DFT results

Cu2Cd2In(01-11) slab (P-3m1, no. 164), slab: large by RPBE (remark: relaxed again to a volume 9% larger than its try's) -> DFT-RPBE adsorption energy E_ads of Cl -0.80 eV, adsorption energy of OH calculated with the RPBE functional 0.23 eV, RPBE-calculated ΔE_ads(Cl) − ΔE_ads(OH) -1.021 eV
Ti8C4N3 (C2/m, no. 12) by RPBE -> DFT-RPBE adsorption energy E_ads of Cl -2.146 eV
post-perovskite CaIrO3(010) slab by RPBE -> DFT-RPBE adsorption energy E_ads of Cl -2.31 eV
YMg3Ru(101) slab (Pnma, no. 62), slab: large by RPBE -> DFT-RPBE adsorption energy E_ads of Cl -2.33 eV, adsorption energy of OH calculated with the RPBE functional -1.81 eV, RPBE-calculated ΔE_ads(Cl) − ΔE_ads(OH) -0.53 eV
HfNi2Al5(001) slab (I4/mmm, no. 139) by RPBE -> DFT-RPBE adsorption energy E_ads of Cl -1.77 eV
Hf4BN2(023) slab (Cmcm, no. 63), slab: large by RPBE -> DFT-RPBE adsorption energy E_ads of Cl -2.88 eV
Y3Mg2Cd(10-12) slab (P-3m1, no. 164) by RPBE -> DFT-RPBE adsorption energy E_ads of Cl -2.64 eV